DFT results

α-PbO2-type magnesium fluoride by r2SCAN meta-GGA -> enthalpy of formation -3.83 eV/atom [lab value: MgF2 (sellaite, P42/mnm): formation enthalpy = -1124.2 kJ/mol (298.15 K)]
monoclinic Cu2 Hg1 S1 Se3 Sn1 [Cm], (11-1)-oriented surface, S-terminated, with Cu beneath by r2SCAN meta-GGA -> E_vac − EF 6.00 eV
trigonal Ra2 Se3 Sr1 [P-3m1], Li atom occupying a Sr lattice site (LiSr), defect formation energy minimized over growth conditions by r2SCAN+rVV10 with HSE06 band edges (remark: further charges may be stable) -> ΔEf(q = +3) with the Fermi energy at the VBM 0.83 eV, ΔEf(q = +2) with the Fermi energy at the VBM 1.07 eV, ΔEf(q = +1) with the Fermi energy at the VBM 1.60 eV, ΔEf(q = 0) with the Fermi energy at the VBM 1.47 eV, ΔEf(q = -1) with the Fermi energy at the VBM 2.21 eV
ZrPtSn [F-43m], (100) surface, ending in half a plane of Pt over ZrSn by r2SCAN meta-GGA -> tensile surface stress τ averaged over in-plane directions 1.5 N/m
Cr(SO4)F [C2/c], (10-1) surface, ending in O over CrSO2F by r2SCAN+U -> shift of the outer O atoms toward the vacuum, relative to the slab midplane 0.09 Å
TiAl3 [I4/mmm], dilute Ge solute by r2SCAN meta-GGA (remark: it replaces Al) -> enthalpy of solution at saturation -0.06 eV, volume change of the host lattice -0.7 Å³ per solute atom
tetragonal Ca1 Mg3 N4 Si1 [I41/a], Li atom occupying a Mg lattice site (LiMg), Wyckoff site 16f, x = 0.02, y = 0.09, z = 0.06, optimal growth conditions for forming this defect by r2SCAN with HSE06 band edges (remark: further charges may be stable) -> ΔEf(q = 0) with the Fermi energy at the VBM 1.48 eV, ΔEf(q = -1) with the Fermi energy at the VBM 2.30 eV
4H-SiC [P63mc], As on Si's site next to Be on Si's site by r2SCAN meta-GGA (remark: at or just beyond a band edge in HSE06) -> (0/+) charge transition level above the VBM -0.22 eV
2H-tungsten disulfide [P63/mmc], S vacancy (VS) by HSE06 hybrid DFT -> PL FWHM (300 K, hole capture, initial charge -1) 0.17 eV
tetragonal Al1 In1 P2 [P-4m2] by r2SCAN with HSE06 band edges -> p-type Fermi-level pinning energy relative to the valence band maximum -0.17 eV, n-type Fermi-level limit below the conduction band edge -0.26 eV
Sn0.067C0.933 [Fd-3m], random solid solution by r2SCAN meta-GGA (remark: Its mixing energy is beyond any such alloy's, so the calculation probably failed) -> average C–C nearest-neighbor distance 1.61 Å, ⟨dNN(C–Sn)⟩ 1.96 Å, average Sn–Sn nearest-neighbor distance 2.35 Å
tetragonal Cd4 S2 Se1 Te1 [I-42m], F atom occupying a Se lattice site (FSe), defect formation energy minimized over growth conditions by r2SCAN+rVV10 with HSE06 band edges -> ΔEf(q = +1) with the Fermi energy at the VBM -0.12 eV, ΔEf(q = 0) with the Fermi energy at the VBM 1.27 eV, ΔEf(q = -1) with the Fermi energy at the VBM 2.46 eV